compound & case & theory & remark & result \\
\hline
Si substituting for Ni at the coincidence interface of Si-terminated NiSi2(111) with O-terminated α-quartz SiO2(0001) & interface supercell with 7:4 surface cells, twist 19.1°, SiO$_2$ strain components 2.4% and 2.4%, 1 antisite atom per 0.88 nm² & r²SCAN & not checked against measurements; an idealized interface, with no sites tried inside the SiO2; the partner has distorted; the conductor would break within itself first; the bare oxygen-rich face may have a lower form & free-surface segregation energy from a substitutional site in bulk NiSi2 (negative if bound) (antisite atom on the NiSi2 fracture surface) -2.55 eV \\
As (Si site) at the Si-term. NiSi$_2$(111)/Si-term. 3C-SiC(111) coincidence interface & 1.13 nm² of interface per solute atom, surface cell ratio 9:13, relative rotation 13.9°, residual SiC strain 2.9% / 2.9% & r²SCAN & not checked against measurements; an idealized interface, with no sites tried inside the SiC; the conductor would break within itself first & free-surface segregation energy from a substitutional site in bulk NiSi2 (negative if bound) (solute on the NiSi2 fracture surface) -1.27 eV \\